Computed values

The Ni_Pd defect in BaPdCuGa₂ [Cmme] (site fraction 1/6) was studied in DFT-r2SCAN, where its density of states within about 0.4 eV of the Fermi level equals 0.484 states/eV per atom.